Computed values

At the RPA@r2SCAN level, TaIr2Al5 [I4/mmm] shows an E_form of -0.62 eV atom⁻¹.
According to r2SCAN+D3(BJ), C₂H₉N₄O₄Bi [#9] has an E_form of -0.63 eV atom⁻¹.
At the AM05 level, Al₃Co₃Ti₂ [#99] (remark: doubtful: it includes the strain energy of another functional's geometry) shows an E_form of -0.42 eV atom⁻¹.
At the HSE level, Ti2MnRh2AuGa2 [P-4m2] shows an E_form of -0.55 eV atom⁻¹.
According to HSE, W5Ag3 [Cmm2] (remark: doubtful: it includes the strain energy of another functional's geometry) has an E_form of 0.42 eV atom⁻¹.
At the GAM level, CsGeBi [#186] shows an E_form of -0.11 eV atom⁻¹.
According to LAK, Ba3Lu2S6 [I4/mmm] has an E_form of -2.38 eV atom⁻¹.
According to SOGGA, stannite copper cadmium germanium selenide [#121] has an E_form of -0.29 eV atom⁻¹.
According to PET-OMat-S (machine-learned potential), Mn₂PtCo [#119] has an E_form of -0.10 eV atom⁻¹.
At the OFR2 level, Cr₁₀WRe [#2] (remark: doubtful: it includes the strain energy of another functional's geometry) shows an E_form of 0.07 eV atom⁻¹.
According to BEEF-vdW, Sn₃In₅AuCu₃ [#8] (remark: doubtful: it includes the strain energy of another functional's geometry) has an E_form of 0.00 eV atom⁻¹.
According to MACE-MPA-0 (machine-learned potential), Cu2Bi2ZrO4Se2 [I4/mmm] (remark: doubtful: it includes the strain energy of another functional's geometry) has an E_form of -1.41 eV atom⁻¹.